Computed values

Crystal	Symmetry	Case	Functional	Remark	Result
180° polarization domain wall on (31-40) in wurtzite-structure BN	-	an IDB* with a kink every 3½ cells, whose step moves those kinks, at +2% biaxial strain across the polar axis	HSE06 on r2SCAN+rVV10 geometries	not checked against measurements	domain wall energy 829.5 mJ/m²; activation energy per unit area for moving the entire domain wall one step 470.0 mJ/m²
W native oxide, modeled as a-WO$_3$ with 4.1 OH/nm²	-	3-hexyne adsorbed, 1.46 nm² cell, gas at 10 Pa	transition-state theory on r2SCAN+rVV10	not checked against measurements; one patch of a glass that a learned potential made	common logarithm of the fraction of sites occupied by the intact molecule at equilibrium at 250 °C, disregarding reactions -4.9
Si2N2O	Cmc21	Mn on Si's site, in its lowest form at each charge	DFT (r2SCAN)	the supercell may bias an open shell's anisotropy; not checked against measurements	lowest eigenvalue of the elastic dipole tensor in charge state -2, with the Fermi level at the VBM (positive for lattice expansion) 9.9 eV; intermediate principal component of the defect elastic dipole in charge state -2, Fermi energy at the valence-band maximum, positive for a defect that expands the host 15.1 eV; largest elastic dipole eigenvalue at charge -2, Fermi energy at the valence-band maximum (positive if the lattice expands) 20.3 eV
deprotonation of C$_7$H$_7$N$_2$⁺ to C$_7$H$_6$N$_2$ and H⁺ in aqueous solution	-	ligand, in any protonation state: benzimidazole	ωB97M-V/SMD//B3LYP-D4 with 12 explicit outer waters plus a DLPNO-CCSD(T) correction found without them	the method's mean absolute error on like measurements is 1.0 log units	pK_a at 25 °C 4.6